Simulation summary

VMnGa5 in P4/mbm by DFT (r2SCAN) -> density 6.96 g/cm³, energy above competing phases 53 meV/atom, cohesive energy 3.34 eV/atom, states at Fermi level 0.43 per eV per atom
LiPt7 in Fm-3m by DFT (r2SCAN) -> density 19.24 g/cm³, energy above competing phases -36 meV/atom, cohesive energy 5.42 eV/atom, states at Fermi level 1.10 per eV per atom
ZnInPS in R3m by DFT (r2SCAN) -> density 4.40 g/cm³, energy above competing phases 67 meV/atom, cohesive energy 3.17 eV/atom
Ga2Te3 in Cc by r2SCAN+rVV10 -> density 5.56 g/cm³, energy above competing phases -4 meV/atom, cohesive energy 3.10 eV/atom [experiment: Ga2Te3 (F-43m): cohesive energy 3.04 eV per atom (heats of formation); Ga2Te3 (cubic, F-43m): density 5.57 g/cm³ (298 K)]
CaNi4In6 in P-6m2 by DFT (r2SCAN) -> density 7.80 g/cm³, energy above competing phases 98 meV/atom, cohesive energy 3.41 eV/atom, states at Fermi level 0.38 per eV per atom
Hf4MoC4 in I4/m by DFT (r2SCAN) -> density 12.00 g/cm³, energy above competing phases 150 meV/atom, cohesive energy 7.65 eV/atom, states at Fermi level 0.37 per eV per atom
Ru2BeGe in Fm-3m by r2SCAN+rVV10 -> density 9.76 g/cm³, energy above competing phases 41 meV/atom, cohesive energy 5.61 eV/atom, states at Fermi level 0.71 per eV per atom
Pr2SiP in Cmcm by DFT (r2SCAN) -> density 5.43 g/cm³, energy above competing phases 7 meV/atom, states at Fermi level 0.35 per eV per atom
Mn13Fe2 in P-1 by DFT (r2SCAN) -> density 6.48 g/cm³, energy above competing phases 40 meV/atom, cohesive energy 3.38 eV/atom, states at Fermi level 0.56 per eV per atom
AgCu3V4O12 in Im-3 by DFT (r2SCAN) -> density 6.05 g/cm³, energy above competing phases 63 meV/atom, cohesive energy 5.22 eV/atom
HfZr2C3 in P-3m1 by DFT (r2SCAN) -> density 8.54 g/cm³, energy above competing phases 3 meV/atom, states at Fermi level 0.13 per eV per atom
chalcopyrite ZnSiP2 in I-42d by DFT (r2SCAN) -> density 3.41 g/cm³, energy above competing phases -156 meV/atom, cohesive energy 3.63 eV/atom [experiment: density 3.39 g/cm³ (X-ray)]